formula	symmetry	functional	spin moment per Co atom [μ_B]
cubic CoSe2	Pa-3	DFT (LDA)	0.00